Computed values

compound	space group	case	functional	remark	result
RhGa3	Cmcm	r2SCAN structure, axes a < c < b	PBEsol + Boltzmann transport with a constant mean free path	the same calculation in r2SCAN missed its lab check	295 K ordinary Hall coeff. (low field, B along a, − for electrons, + for holes) 4.13 ×10⁻¹⁰ m³/C; ordinary Hall coefficient R_0 at 295 K in a weak field parallel to b (negative for electron-like carriers) 1.48 ×10⁻¹⁰ m³/C; ordinary Hall coefficient R_0 in the low-field limit (T = 295 K, H ∥ c, negative for electrons) 1.45 ×10⁻¹⁰ m³/C; ordinary Hall effect (OHE) coefficient averaged over orientations at 295 K (weak field, negative for electrons) 2.35 ×10⁻¹⁰ m³/C
AlMg₃Pt₂	Fd3̄m	r2SCAN structure	LAK + Boltzmann transport with a constant mean free path	the same calculation in r2SCAN missed its lab check	295 K ordinary Hall coeff. (low field, − for electrons, + for holes) -1.10 ×10⁻¹⁰ m³/C